Computed values

Ba2CeAg5S6 (C2/m, monoclinic) / r2SCAN / on-site magnetic moment m_Ce: 1.00 μ_B
MnFe5Rh6 (Cmmm, orthorhombic) / r2SCAN / on-site magnetic moment m_Mn: 3.95 μ_B